r2SCAN+rVV10 gives Os₂TaGa [#225] a total magnetic moment per atom of 0.00 μ_B/atom. r2SCAN+rVV10 gives Li2ThP2 [P-3m1] a mass per unit volume of 4.97 g cm⁻³, a formation energy with respect to competing phases of -25 meV per atom and an atomisation energy per atom of 4.55 eV/atom. r²SCAN predicts that Ca₃SnH₂ [#63] has a mass per unit volume of 3.04 g cm⁻³, a formation energy with respect to competing phases of -30 meV per atom and an atomisation energy per atom of 3.11 eV/atom. HSE06+D3 predicts that Zn2SeBr2 [I-4m2] has a calculated smallest direct gap of 3.48 eV, a mass per unit volume of 4.76 g cm⁻³ and a formation energy with respect to competing phases of 10 meV per atom. HSE06 gives monoclinic N2O4 [P21/c] a calculated E_gap of 4.27 eV. r²SCAN gives CuBe₄As₃ [#73] an E_form of -0.11 eV/atom. r²SCAN gives CaMgNiAl₃ [#63] an atomic volume of 18.6 A^3/atom. HSE06 gives Ca₃MgSi₂ [#26] a calculated E_gap of 0.38 eV.